When Au4GaMn [Cmmm] is calculated with MACE-MPA-0 (machine-learned potential), the ΔHf is -0.1 eV atom⁻¹. When FeCoPt [P63/mmc] (at 3 GPa) is calculated with DFT (r2SCAN), the mean atomic volume is 13 Å3/atom. We ran HSE06+D3(BJ) on C9H3BCl4F2N2 [P-1] (at 1.5 GPa) and found that its calculated minimum direct band gap is 2.091 eV. When AlCa2Pt2 [Immm] is calculated with PET-OMat-S (machine-learned potential), the softest optical mode frequency at q = 0 (negative if unstable) is 87.21 cm⁻¹. We ran DFT-PBEsol on B2GaO6Sc [R-3] and found that its softest optical mode frequency at q = 0 (negative if unstable) is 201.0 cm⁻¹, its mean electronic dielectric constant ε∞ is 3.868, its mean long-wavelength refractive index is 1.967 and its extraordinary minus ordinary refractive index is -0.097. We ran DFT (LDA) on ordered Hg0.25Zn0.75S0.75Te0.25 [R3m] (-0.8% equibiaxial strain in (0001)) and found that its calculated band-gap energy is 0.0 eV. We ran DFT-PBEsol on FeHfNi6 [P4/mmm] and found that its density of states within about 0.2 eV of the Fermi energy is 0.558 states/eV per atom, its spin polarisation in the vicinity of the Fermi level is -37.06 % and its largest local magnetic moment (spin contribution) is 3.022 Bohr magnetons. We ran CAM-B3LYP on K2ScInO4 [P-6m2] and found that its calculated band-gap energy is 7.1 eV. When Ge2S2TeSe [Pmc21] is calculated with vdW-DF-C09 (remark: doubtful: it includes the strain energy of another functional's geometry), the ΔHf is -0.2 eV atom⁻¹. When C3H6NSb [C2/c] (at 4 GPa) is calculated with rVV10, the softest optical mode frequency at q = 0 (negative if unstable) is 37.26 cm⁻¹. When AlCo2Si2 [P-3m1] (-3% (0001) biaxial strain, out-of-plane dimension fixed) is calculated with revTPSS, the density of states within about 0.2 eV of the Fermi energy is 0.260 states/eV per atom. We ran HSE12s on NiAs-type scandium monotelluride and found that its calculated band-gap energy is 0.0 eV.